Calculated properties

## Ge2NPO [Cc, No. 9], +3.6% equibiaxial strain in (001), other strain components zero
DFT (PBEsol) results
remark: doubtful
hole effective mass mh* harmonically averaged over directions: 2.047 m₀
elastic strain energy: 14.66 meV atom⁻¹

## 2H-YCuO2 [P63/mmc]
DFT (PBEsol) results
remark: doubtful
hole effective mass mh* harmonically averaged over directions: 1.727 m₀

## Ti2CaBaO6 [P4/mmm, No. 123], same cell size and shape as BaSrTi2O6
DFT (PBEsol) results
remark: doubtful
hole effective mass mh* harmonically averaged over directions: 1.152 m₀

## Hf3Ti3N8 [Imm2, No. 44]
r2SCAN meta-GGA results
hole effective mass mh* harmonically averaged over directions: 0.700 m₀

## Zn3MgO4 [Pmm2, No. 25], +1.5% (001) biaxial strain
DFT (PBE) results
remark: doubtful
hole effective mass mh* harmonically averaged over directions: 0.616 m₀

## tetragonal germanium dioxide, uniaxially strained by -0.8% along [100]
DFT (PBEsol) results
hole effective mass mh* harmonically averaged over directions: 1.322 m₀
elastic strain energy: 0.369 meV atom⁻¹
uniaxial stress (tension positive): -1.344 GPa

## SnMgSi2O7 [C2, No. 5]
DFT (PBE) results
remark: doubtful
hole effective mass mh* harmonically averaged over directions: 2.381 m₀

## SnHfSrBaO6 [Pmmm, No. 47], uniaxially strained by -1.6% along [010]
r2SCAN meta-GGA results
remark: doubtful
hole effective mass mh* harmonically averaged over directions: 1.199 m₀

## ZrHfSi2O8 [I-4m2, No. 119], +1.6% (001) biaxial strain
DFT (PBE) results
remark: doubtful
hole effective mass mh* harmonically averaged over directions: 2.329 m₀

## Mg4GeSiO8 [P3m1], +1.6% uniaxial strain along [0001]
rev-vdW-DF2 results
hole effective mass mh* harmonically averaged over directions: 2.897 m₀

## Ga2B3P5 [Imm2, No. 44], +2.4% [001] uniaxial strain, lateral dimensions fixed
r2SCAN meta-GGA results
hole effective mass mh* harmonically averaged over directions: 0.305 m₀

## Ga3AlN4 [P3m1], +1.6% uniaxial strain along [0001], other dimensions held
PBEsol+D3 results
hole effective mass mh* harmonically averaged over directions: 0.488 m₀
elastic strain energy: 3.433 meV atom⁻¹
uniaxial stress (tension positive): 6.172 GPa

## cubic perovskite barium titanate, -2.4% (001) biaxial strain
DFT (PBEsol) results
remark: doubtful
hole effective mass mh* harmonically averaged over directions: 1.145 m₀

## rutile magnesium fluoride [P4_2/mnm, No. 136], uniaxially strained by -0.8% along [110]
r2SCAN meta-GGA results
hole effective mass mh* harmonically averaged over directions: 3.075 m₀

## MnGa2O4 [Fd-3m]
DFT (PBEsol) results
remark: not the ground state; doubtful
hole effective mass mh* harmonically averaged over directions: 0.794 m₀

## alpha-chromia, -2% (10-10) biaxial strain
DFT (PBEsol) results
remark: doubtful
hole effective mass mh* harmonically averaged over directions: 4.592 m₀

## Al8As7Sb [Pm, No. 6], uniaxially strained by -2.4% along [010]
TPSS results
remark: doubtful
hole effective mass mh* harmonically averaged over directions: 0.316 m₀

## PbMgF4 [Pmn2_1, No. 31]
DFT-LDA results
remark: doubtful
hole effective mass mh* harmonically averaged over directions: 2.696 m₀

## Mg2Cl3Br [P3m1, No. 156]
DFT-LDA results
hole effective mass mh* harmonically averaged over directions: 0.814 m₀
Hill-averaged shear modulus GH: 14.97 GPa
Hill Young's modulus EH: 37.86 GPa
elastic constant C11: 73.72 GPa
elastic constant C12: 20.24 GPa

## metatelluric acid [P2_12_12_1, No. 19], -2.25% equibiaxial strain in (001), other strain components zero
rev-vdW-DF2 results
remark: doubtful
hole effective mass mh* harmonically averaged over directions: 4.922 m₀

## Tl2ClBr [Imma, No. 74]
DFT (PBEsol) results
hole effective mass mh* harmonically averaged over directions: 0.343 m₀
total energy with respect to the R-3m-ordered phase: 3.348 meV atom⁻¹

## magnesium titanate [P4mm, No. 99], at a pressure of 10 GPa
DFT-LDA results
remark: doubtful
hole effective mass mh* harmonically averaged over directions: 1.415 m₀

## Sn3GeSi2N8 [Pm, No. 6], uniaxially strained by -1% along [001]
PBEsol+D3 results
remark: doubtful
hole effective mass mh* harmonically averaged over directions: 3.457 m₀

## PbScAsI2 [P-6m2, No. 187]
rVV10 results
hole effective mass mh* harmonically averaged over directions: 0.718 m₀